compound & case & theory & remark & ¹⁷O quadrupole coupling C_Q (eQV_zz/h) [MHz] \\
\hline
amorphous InGaZnO4 (cooled at 3 K/ps) & O atom (bonded to 2 In and 1 Zn; 3.20 Å from the defect) at an O vacancy (charge 0; the missing O was bonded to 1 In and 2 Ga; nearest metals Ga at 1.7 Å, In at 1.9 Å, Ga at 2.4 Å, In at 3.3 Å and Ga at 3.4 Å) & LAK on r2SCAN geometries & such values missed their lab check; a learned potential made the glass & 4.35 \\